Calculated properties

phonons alone in r2SCAN, at 300 K predicts that Zr2Ti2C3 (space group C2/m) has a r2SCAN electron mean free path at 300 K, including any spin-orbit correction of 7.9 nm and a phonon-limited electrical resistivity at 300 K of 23.41 μΩ-cm.

r2SCAN+rVV10 predicts that the (20-1) face of YSc2Te4 (space group C2/m) has a surface energy per unit area of 0.38 J m-2.

Boltzmann equation in r2SCAN+U, with Mo's mass set to 27 gives AlMoO3 (space group P2_1/m) (temperature: 300, mass of: Mo, mass: 27.0) (remark: without scattering by spins) an orientation-averaged phonon thermal conductivity at 300 K from the Boltzmann transport equation using r²SCAN+U and a modified mass for one element of 37.45 W/(m K), a largest eigenvalue of the κ_l tensor at 300 K (Peierls–Boltzmann equation, r2SCAN+U, mass of one species rescaled) of 56.77 W/(m K), a lowest directional κ_L at 300 K (r2SCAN+U, phonon BTE, one element's mass altered) of 20.33 W/(m K), a max/min anisotropy of κ_lat at 300 K from the r2SCAN+U phonon BTE with mass substitution on one element of 2.79, an isotopically pure κ_lat at 300 K (orientational average, phonon BTE, r²SCAN+U, mass substitution on one element) of 37.87 W/(m K) and an a-axis phonon thermal conductivity κ_ph at T = 300 K (Boltzmann transport, r2SCAN with Hubbard U, one element's mass artificially changed) of 34.91 W/(m K).

r2SCAN predicts that Sc5Se4S (space group R-3m) has a K_0 of 92 GPa.

Boltzmann equation in r2SCAN, with Si's mass set to 142.4 gives Na3Si3N5 (space group P-1) (temperature: 300, mass of: Si, mass: 142.4) a wave-like tunneling fraction of the lattice thermal conductivity at 300 K from the Boltzmann transport equation in r2SCAN with the mass of one element altered of 3.85 %, a relative weight of four-phonon processes in the scattering of heat-conducting phonons at 300 K after changing the mass of one atomic species (r2SCAN Boltzmann transport) of 7.3 %, a mean free path above which phonons carry half of the heat at 300 K (Boltzmann transport equation, r²SCAN, altered mass for one element) of 80.5 nm, a κ_L along a at 300 K (BTE, r2SCAN, one element's mass modified) of 9.82 W/(m K), a b-direction κ_ph at 300 K from the Peierls–Boltzmann equation at the r²SCAN level, with one element assigned a different atomic mass of 6.71 W/(m K) and a phonon thermal conductivity in the c direction at 300 K from the BTE with r2SCAN force constants and one element assigned a different mass of 9.22 W/(m K).

r2SCAN predicts that MgBe2Se3 (space group Cmc21) (temperature: 300) has a c-axis phonon thermal conductivity κ_ph at T = 300 K (Boltzmann transport equation, r²SCAN meta-GGA) of 20.30 W/(m K).

PBEsol gives TiV2C (space group P4/nmm) a volume of 11.8 Å³/atom.

HSE06 predicts that CsNdHgSe3 (space group Cmcm) has a ΔE_f of -1.43 eV/atom.

Boltzmann transport with scattering in proportion to the density of states (r2SCAN's bands fitted to HSE06's, with spin-orbit coupling) gives PbSnTe2 (space group R-3m) (temperature: 600, bands: hse06, doping: 19) an n-type Seebeck coefficient S (10¹⁹ cm⁻³, 600 K, DOS-proportional scattering) of -37 μV K⁻¹ and a p-type Seebeck coefficient S (10¹⁹ cm⁻³, 600 K, DOS-proportional scattering) of 40 μV K⁻¹.

r2SCAN gives the (11-1) face of SnIrTe (space group P2_1/c) a surface energy per unit area of 1.10 J m-2.

r2SCAN predicts that LuZrGe4 (space group Amm2) has a ΔE_f of -0.62 eV/atom.

HSEsol gives La2Zr2O7 (space group Fd-3m) a net magnetic moment μ of 0.00 μB/atom.

Boltzmann equation in r2SCAN gives Mg2HgF6 (space group P-31m) a r2SCAN BTE coherent share of κ_lat at 300 K of 8.19 %, a lattice thermal conductivity anisotropy ratio κ_max/κ_min at 300 K (BTE, r2SCAN) of 1.28, a lowest directional κ_L at 300 K (r2SCAN, phonon BTE) of 3.80 W/(m K), a r2SCAN Boltzmann-equation mean phonon linewidth relative to frequency at 300 K of 2.73 % and an isotropic average of the lattice thermal conductivity at 300 K at the r2SCAN level of 4.51 W/(m K).

r2SCAN+rVV10 predicts that the (01-12) face of Zn3In2S6 (space group R3) has a surface energy per unit area of 0.70 J m-2.

r2SCAN predicts that B1 YSe has a shear modulus of elasticity of 36 GPa and a Young's modulus E of 95 GPa.

r2SCAN gives the (100) face of AlF3 (space group Pm-3m) a surface energy per unit area of 1.00 J m-2.